Calculated properties

SnGeSi4O12 (space group C2, #5) was studied in rigid-ion Morse (force field), where its average volume per atom equals 14.3 Å^3/atom.